Simulation summary

1. Si(100)-(2×1), with one Br on each dimer atom, one impact of a neutral 25 eV Cl atom, incident along the normal, aimed at a point 0.1 Å from the highest Si atom, on a line that passes 0.77 Å from Br 2.1 Å above the top and 0.10 Å from Si at the top, slab at 0 K, depths below the host's highest atom, negative above it: r2SCAN molecular dynamics (remark: one trajectory, not a mean) r(projectile–nearest atom) at t = 31.7 fs 1.96 Å, r(projectile–nearest atom) at t = 40.2 fs 2.17 Å, r(projectile–nearest atom) at t = 66.3 fs 2.35 Å, r(projectile–nearest atom) at t = 96 fs 3.27 Å, r(projectile–nearest atom) at t = 110.3 fs 3.39 Å, r(projectile–nearest atom) at t = 139.1 fs 3.92 Å